PBEsol run on L12-ordered NiPt3, neutral O in an interstitial position, 32-site supercell finished: largest shift of a host atom = 0.327 Å
PBEsol run on Na2GaAlO4 [Pc], neutral O vacancy (site 4 of 4), 32-atom cell finished: largest shift of a host atom = 0.276 Å
PBEsol run on rhombohedral ordered In0.5Ga1.5O3 [R3], neutral F in an interstitial position, 40-site supercell finished: largest shift of a host atom = 0.232 Å
PBE run on trigonal Al3P2As [P3m1], neutral Cu in an interstitial position, 24-site supercell finished: largest shift of a host atom = 0.052 Å
PBEsol run on trigonal Mg2HgS2Se [P3m1], neutral Cu in an interstitial position, 24-site supercell finished: largest shift of a host atom = 0.652 Å
r2SCAN run on monoclinic Al5B2P7 [Cm], neutral P monovacancy (next to 2 B), 28-site supercell finished: largest shift of a host atom = 0.501 Å
r2SCAN+D3(BJ) run on t-tellurium, neutral C in an interstitial position, 27-site supercell finished: largest shift of a host atom = 1.395 Å
r2SCAN run on hexagonal ThAu2 [P6/mmm], neutral He in an interstitial position, 36-site supercell finished: largest shift of a host atom = 0.330 Å
r2SCAN run on hexagonal ordered Mg1.5Zn0.5In [P-62m], neutral B in an interstitial position, 36-site supercell finished: largest shift of a host atom = 0.256 Å
PBE run on Sc5InN6 [C2/m], neutral N interstitial, 24-atom cell finished: largest shift of a host atom = 0.368 Å
PBEsol run on trigonal Ga2AlP3 [P3m1], neutral Cu in an interstitial position, 24-site supercell finished: largest shift of a host atom = 0.089 Å
r2SCAN run on tetragonal Zr2Ga [I4/mcm], neutral O in an interstitial position, 24-site supercell finished: largest shift of a host atom = 0.108 Å
LDA run on trigonal ordered Sn0.5Ge0.25Si0.25 [P3m1], neutral interstitial Ge, 32-site supercell finished: largest shift of a host atom = 0.134 Å
PBE run on Fe3Ni2 [C2/m], neutral O interstitial, 30-atom cell finished: largest shift of a host atom = 0.159 Å
PBE run on orthorhombic BaTiO3 (barium titanate) [Cmm2], neutral interstitial Ti, +2.4% biaxial strain in the (110) plane, 30-atom supercell finished: largest shift of a host atom = 0.604 Å
PBE run on Hf3ZrO8 [Pmm2], neutral O vacancy (site 6 of 6), 24-atom cell finished: largest shift of a host atom = 0.099 Å